DFT results

When the (11-20) surface of CsO3Br in R3m (16.1 Å film) is calculated with HISS+SOC (remark: doubtful: it includes the strain energy of another functional's geometry), the surface energy is 0.15 J/m^2.
When MoFe2Pt3 in P4/mmm is calculated with DFT-PBEsol, the near-Fermi-level density of states (DOS, window half-width ≈ 0.2 eV) is 0.661 states/eV per atom, the spin polarization near the Fermi level is -13.71 %, the G_VRH is 128.7 GPa, the modulus of elasticity (Hill average) is 329.2 GPa, the single-crystal elastic constant C11 is 489.2 GPa and the single-crystal elastic constant C12 is 82.21 GPa.
We ran PBEsol+DMFT on tetragonal Al5 Ni1 Ti1 in P4/mmm and found that its highest long-lived on-site d-electron moment in the paramagnetic (PM) phase is 0.189 μB, its largest instantaneous d-shell magnetic moment is 1.663 μB and its mass enhancement m*/m is 1.114.
When indium replacing silicon in orthorhombic zinc silicon nitride in Pna21 (sublattice concentration 1/8) is calculated with DD-RSH-CAM, the calculated largest energy gap near the Fermi level is 3.519 eV, the calculated electronic gap between occupied and empty levels is 0.925 eV, the total spin moment per cell is 1 μB and the maximum site-projected spin moment is 0.379 μB.